Computed values

monoclinic HfO2, Li_{i}–Ti_{Hf}, charge -1, spin 1, about C1 symmetry, nucleus: Ti with 7 O at 2.09 to 2.38 Å and 1 Li at 2.31 Å, part of the defect and with the most spin by HSE (remark: transition-metal guests' couplings missed their lab check; much of the isotropic part may be the PAW potential's error; the orbital term is left out, and may be large) => principal ⁴⁷Ti hyperfine value (smallest in size) 32.6 MHz, principal ⁴⁷Ti hyperfine value (middle in size) 40.1 MHz, principal ⁴⁷Ti hyperfine value (largest in size) 45.0 MHz, core-polarization part of the isotropic ⁴⁷Ti hyperfine coupling 48.9 MHz
(101)-oriented alpha-cristobalite SiO2 with a silanol number of 4.9 OH/nm2 (all single silanols), reaction O-H* + InEt3 → O-InEt2* + C2H6 (first ligand exchange), computational cell spanning 1.63 nm^2 by HSE06-D3(BJ)//r2SCAN+rVV10 with a ωB97M-V cluster correction (remark: not checked against measurements) => adsorption energy before reaction (negative if bound) -1.09 eV, reaction energy (from the separated reactants to the separated products) -2.10 eV, reaction energy (from the separated reactants to the adsorbed products, before desorption) -2.40 eV, desorption energy of the gaseous product 0.30 eV